Simulation summary

Formula  Case  Functional  Remark  Result
gaseous PH2Me  name: methylphosphine  G0W0@ωB97X-D3(BJ)//ωB97X-D3(BJ)  not checked against measurements  ionization energy of occupied level 6, counted from the highest, degenerate levels grouped 23.5 eV
gaseous SiMe2  name: dimethylsilicon  G0W0@ωB97X-D3(BJ)//ωB97X-D3(BJ)  not checked against measurements  ionization energy of occupied level 6, counted from the highest, degenerate levels grouped 22.1 eV; ionization energy of occupied level 7, counted from the highest, degenerate levels grouped 22.9 eV